DFT results

Task: estimate the r2SCAN result for Nb6PdTa5 (Immm, no. 71).
Answer: E_form -0.05 eV/atom

Task: estimate the SOGGA result for Ga4LaScZn8 (C2/m, no. 12).
Answer: density of states N(E) averaged over approximately EF ± 0.4 eV 0.314 states/eV per atom

Q: What does r2SCAN give for a neutral Sn vacancy in Pt6PdSn (P4/mmm) (32-atom cell, from the pure elements)?
A: The formation enthalpy is 2.15 eV.

Task: estimate the HSE06 result for a neutral Rh interstitial in Ba8RhPtAg2 (P2/m) (24-atom cell, from the pure elements) (remark: doubtful: it includes the strain energy of another functional's geometry).
Answer: formation enthalpy 0.05 eV